Computed values

Calculations on Cd4HfSnO8 in P2/m (at 2.5 GPa) with DFT (PBEsol) yield a calculated band gap of 0.9 eV.
Calculations on monoclinic Pt1 S4 V1 in P2/m, no. 10 with HSE06 hybrid DFT yield a calculated band gap of 0.0 eV.
With DFT (PBEsol), we obtain for orthorhombic Al5 B2 P7 in Imm2, no. 44 ((001) in-plane biaxial strain of +3%) a calculated band gap of 0.7 eV.
In the lab, SiC (P63mc) shows a band gap of 3.1 eV (4H, 298 K). With HSEsol, we obtain for 4H-SiC a calculated band gap of 3.1 eV.